{"compound": "cubic ZnN", "space_group": "F-43m", "system": "keeping the CoN lattice", "method": "PBEsol", "calculated electronic band gap [eV]": 0.00}
{"compound": "monoclinic HfCo3Si4", "space_group": "Pm", "method": "PET-OMat-S (machine-learned potential)", "remark": "doubtful: it relaxed to a cell whose proportions differ from the given one's by over 8%", "V/N [A^3/atom]": 13.6}
{"compound": "cubic CrIr3", "space_group": "Pm-3m", "system": "uniaxial strain ∥ [111]: +1.5%", "method": "OFR2", "V/N [A^3/atom]": 13.7}
{"compound": "trigonal In2Al4As5Sb", "space_group": "P3m1", "system": "+1% (0001) biaxial strain", "method": "PBEsol", "hole conductivity effective mass (directional harmonic mean) [mₑ]": 0.190, "strain-induced change in total energy [meV atom⁻¹]": 2.092, "half-trace of the in-plane stress tensor (compression negative) [GPa]": 1.307}
{"compound": "PdIn2Br4Cl2", "space_group": "I4/mmm", "system": "-0.5% uniaxial strain along [001]", "method": "HSE06", "V/N [A^3/atom]": 29.8}
{"compound": "orthorhombic Ag2InBi3", "space_group": "Amm2", "system": "+1% (001) biaxial strain", "method": "r2SCAN", "largest Bi–ligand distance in the first coordination shell [Å]": 3.588}
{"compound": "cubic AgSn", "space_group": "Pm-3m", "method": "r2SCAN", "calculated density [g/cc]": 8.512, "average nearest-neighbor distance [Å]": 3.062, "a [Å]": 3.536, "⟨dNN⟩ (Sn site, 8-fold coordination) [Å]": 3.062}
{"compound": "monoclinic C2H8ClN", "space_group": "C2/m", "method": "N12", "CBM effective mass [mₑ]": 1.02}